formula & symmetry & theory & result & experimental value \\
\hline
Sr$_{3}$Pt$_{4}$Ga$_{2}$ & C2/m & r²SCAN & EFG V$_{zz}$ (Ga) 5.94 ×10²¹ V/m²; EFG asymmetry parameter η at the Ga site 0.63; Ga quadrupolar coupling magnitude 24.6 MHz; highest zero-field quadrupole resonance frequency of the Ga nuclei 13.1 MHz & - \\
La$_{3}$Pt$_{4}$Al$_{2}$ & C2/m & r²SCAN & 3p orbital population per Al atom (occupied states) 2.1; occupied Al 3p band center relative to the Fermi level -3.13 eV & - \\
FePt$_{14}$Ga & Amm2 & r²SCAN & cell volume per atom 15.2 Å³/atom & - \\
Sc$_{8}$P$_{3}$Te$_{4}$S & R-3m & r²SCAN & Sc 3d partial density of states at the Fermi level per eV per Sc atom 0.73; P 3p partial density of states at the Fermi level per eV per P atom 0.046; Te 5s partial density of states at the Fermi level per eV per Te atom 0.005; Te 5p partial density of states at the Fermi level per eV per Te atom 0.078; S 3p partial density of states at the Fermi level per eV per S atom 0.039 & - \\
LiNb2B6 & P6/mmm & r²SCAN & real permittivity ε′ at 633 nm 1.4; imaginary part of the dielectric function at 633 nm 22 & - \\
LiAg$_{2}$PdCl$_{6}$ & P1 & r²SCAN & total magnetic moment per atom 0.00 μ_B/atom & - \\
Sn$_{6}$TeSe$_{3}$S$_{2}$ & C2/m & HSE & computed E$_{gap}$ with SO coupling 0.00 eV & - \\
Ac$_{2}$PaN$_{4}$ & Pbam & r²SCAN & size of the spin moment per nitrogen atom with spin-orbit interaction included 0.10 μB; total m$_{s}$ (with SOC) 0.51 μB per formula unit & - \\
PtCu$_{2}$CsCl$_{8}$ & No. 148 & r2SCAN+U+rVV10 & Cu quadrupolar coupling magnitude 47.2 MHz; highest zero-field quadrupole resonance frequency of the Cu nuclei 23.6 MHz & - \\
Ca$_{2}$PI & R-3m & r2SCAN+rVV10 & EFG V$_{zz}$ (I) 4.42 ×10²¹ V/m²; EFG asymmetry parameter η at the I site 0.00; I quadrupolar coupling magnitude 73.5 MHz; highest zero-field quadrupole resonance frequency of the I nuclei 22.1 MHz & - \\
Fe$_{4}$GeAs$_{3}$ & Pm & r²SCAN & ħω_p 2.14 eV; root mean square (RMS) electron velocity on the Fermi surface 2.27 ×10⁵ m/s; bulk resistivity × electron mean free path 26.2 ×10⁻¹⁶ Ω m²; ħω_p,min 1.40 eV; plasma frequency along the direction where it is highest 2.63 eV; resistivity–mean free path product along the best axis 17.7 ×10⁻¹⁶ Ω m² & - \\
Sr$_{4}$FeRh$_{2}$O$_{9}$ & P321 & r2SCAN+U shifted to the HSE06 gap & long-wavelength index of refraction 2.32; high-frequency dielectric constant 5.37; refractive index n (λ = 589 nm) 2.86; long-wavelength refractive-index anisotropy 0.589; birefringence value (Δn) at λ = 589 nm 2.003; direct absorption edge (α = 1 μm⁻¹) 1.42 eV & - \\
HfPbNa$_{2}$Te$_{4}$ & No. 10 & r2SCAN+rVV10 & formation enthalpy -0.91 eV atom⁻¹ & - \\
Ca$_{3}$Pd$_{3}$Al$_{8}$ & C2/m & r²SCAN & bare Drude plasma energy 3.42 eV; lowest principal unscreened plasma frequency 2.25 eV; lowest bulk plasmon energy 14.11 eV; LSPR quality factor −ε′/ε″ (λ = 633 nm) 0.25; solar absorptance of an opaque sample 38 %; luminous transmittance T$_{lum}$ for a 10 nm thin film 22 % & - \\
RuRh$_{4}$In$_{5}$ & P4/mmm & r²SCAN & Ru 4d partial density of states at the Fermi level per eV per Ru atom 0.54; Rh 4d partial density of states at the Fermi level per eV per Rh atom 0.44; In 5s partial density of states at the Fermi level per eV per In atom 0.009; In 5p partial density of states at the Fermi level per eV per In atom 0.14 & - \\
K2SrTh2Mo6O24 & P-1 & r2SCAN shifted to the HSE06 gap & long-wavelength index of refraction 2.12; high-frequency dielectric constant 4.52; refractive index n (λ = 589 nm) 2.19; long-wavelength refractive-index anisotropy 0.059; birefringence value (Δn) at λ = 589 nm 0.068; V-number 22 & - \\
Zr$_{2}$CuIn & I4/mmm & r²SCAN & average QTAIM charge of Zr 0.75 e; average QTAIM charge of Cu -0.74 e; average QTAIM charge of In -0.75 e & - \\
LaPaGe$_{2}$O$_{8}$ & I-4m2 & r²SCAN & formation enthalpy -2.85 eV atom⁻¹ & - \\
Mg$_{3}$Ag$_{4}$ & I4/mmm & r²SCAN & 4d orbital population per Ag atom (occupied states) 9.9; occupied Ag 4d band center relative to the Fermi level -5.25 eV & - \\
AmV(PO$_{4}$)$_{2}$ & C2/m & r2SCAN+U & 6d orbital population per Am atom (occupied states) 1.0; mean energy of the filled americium 6d states measured from the valence band edge -5.18 eV; 5f orbital population per Am atom (occupied states) 6.2; mean energy of the filled americium 5f states measured from the valence band edge -0.80 eV; 3d orbital population per V atom (occupied states) 3.1; mean energy of the filled vanadium 3d states measured from the valence band edge -2.28 eV & - \\
YCuBN & P4/nmm & r²SCAN & optical reflectivity R at 450 nm 23 %; optical reflectivity R at 550 nm 38 %; optical reflectivity R at 633 nm 57 %; optical reflectivity R at 650 nm 60 % & - \\
Rh2Pt2Cu & C2/m & r²SCAN & ħω_p 3.95 eV; root mean square (RMS) electron velocity on the Fermi surface 2.56 ×10⁵ m/s; bulk resistivity × electron mean free path 9.27 ×10⁻¹⁶ Ω m²; ħω_p,min 3.90 eV; plasma frequency along the direction where it is highest 4.03 eV; resistivity–mean free path product along the best axis 8.95 ×10⁻¹⁶ Ω m² & - \\
RbPmTe$_{2}$ & R-3m & r2SCAN+rVV10 & formation enthalpy -1.67 eV atom⁻¹ & - \\
Bi$_{4}$Cu$_{4}$S$_{9}$ & Pnma & r2SCAN shifted to the HSE06 gap & index of refraction for a-polarized light (589 nm) 4.32; n (E ∥ b, λ = 589 nm) 4.61; n$_{c}$(589 nm) 4.65 & - \\
Y$_{3}$Sc$_{4}$Pt$_{4}$ & Immm & r²SCAN & C11 129 GPa; C12 87.4 GPa; C13 92.8 GPa; C22 112 GPa; C23 80.3 GPa; C33 141 GPa & - \\
Na$_{2}$Ni$_{2}$B$_{12}$O$_{21}$ & C2/c & r2SCAN+U & B$_{0}$ 63 GPa & - \\
RbNa$_{2}$Np$_{2}$O$_{7}$ & P-1 & r2SCAN+U & EFG V$_{zz}$ (Rb) -1.67 ×10²¹ V/m²; EFG asymmetry parameter η at the Rb site 0.08; Rb quadrupolar coupling magnitude 5.39 MHz; highest zero-field quadrupole resonance frequency of the Rb nuclei 2.70 MHz & - \\
Fe$_{3}$NiAl$_{4}$ & P2/m & r²SCAN & EFG V$_{zz}$ (Ni) 1.54 ×10²¹ V/m²; EFG asymmetry parameter η at the Ni site 0.46; Ni quadrupolar coupling magnitude 6.04 MHz; highest zero-field quadrupole resonance frequency of the Ni nuclei 3.13 MHz & - \\
SrCrO$_{4}$ & P2$_{1}$/c & HSE & computed direct band gap 4.31 eV; computed E$_{gap}$ with SO coupling 4.28 eV & band gap 2.44 eV \\
FrAgMgS$_{2}$ & Cmme & r2SCAN+rVV10 & Mg quadrupolar coupling magnitude 4.41 MHz; highest zero-field quadrupole resonance frequency of the Mg nuclei 1.28 MHz; EFG V$_{zz}$ (S) 5.16 ×10²¹ V/m²; EFG asymmetry parameter η at the S site 0.23; S quadrupolar coupling magnitude 8.65 MHz; highest zero-field quadrupole resonance frequency of the S nuclei 4.36 MHz & - \\
C14H21NO4 & P-1 & r2SCAN + SOC & SOC-induced valence-band spin splitting 0.00 meV; VB spin-splitting coefficient α 0.00 eV Å; spin splitting of the conduction band 0.00 meV; spin-splitting parameter α of the conduction band 0.00 eV Å & - \\
NiAu$_{2}$Sb$_{6}$ & P-31m & r2SCAN+rVV10 & DOS at the Fermi level (SOC included) 0.38 per eV per atom & - \\